Q: What does PBEsol+D3(BJ) give for HBr phase III (Cmc21) (+1.2% biaxial strain in the (001) plane)?
A: The average electron effective mass is 0.36 m0.

Q: What does HSE03 give for monoclinic Cu4ZnHgSn2Se6Te2 (Cm) (under uniaxial strain of +1.5% in the [010] direction)?
A: The calculated lowest direct band-gap energy E_dir is 0.232 eV.

Q: What does DFT (PBEsol) give for cubic Pb3HgS4 (P-43m) (remark: without LO-TO splitting)?
A: The ω_max(Γ) is 252 1/cm.

Q: What does DFT (r2SCAN) give for cubic Nb2CrMn (Fm-3m)?
A: The lattice parameter a is 6.135 Å, the crystallographic density D_x is 8.423 g/cm³ and the average nearest-neighbour interatomic distance is 2.656 Å.

Q: What does PET-OMat-S (machine-learned potential) give for Cd2Hg3ZnS6 (P3m1)?
A: The mean atomic volume is 25.6 Å³/atom.

Task: estimate the DFT (r2SCAN) result for tetragonal RbKTiCl6 (I-4).
Answer: K_0 16 GPa

Task: estimate the SevenNet-0 (machine-learned potential) result for hexagonal BaAuP (P-6m2) (under uniaxial strain of +0.5% in the [0001] direction).
Answer: strain energy E_s 0.110 meV atom⁻¹ and uniaxial stress (tension positive) 0.264 GPa

Task: estimate the optB88-vdW result for Ge2H4O2SSe (Pc) (at 1 GPa).
Answer: calculated bandgap energy 2.23 eV

Task: estimate the r2SCAN+rVV10+SOC result for 1T-NbS2 (under an applied pressure of 1.5 GPa).
Answer: density of states within about 0.2 eV of the Fermi energy 0.591 states/eV per atom and average Fermi velocity 4.572 10⁵ m/s

Q: What does DFT (PBEsol) give for cubic Li4HF3 (Pm-3m)?
A: The calculated bandgap energy is 6.83 eV.

Task: estimate the DFT (LDA) result for Ti3Ir (Fm-3m) (remark: not the ground state; doubtful: it includes the strain energy of another functional's geometry).
Answer: heat of formation -0.51 eV atom⁻¹

Task: estimate the hybrid DFT (HSE06) result for monoclinic Fe3Pd2Pt4Ni3 (P2/m).
Answer: calculated bandgap energy 0.00 eV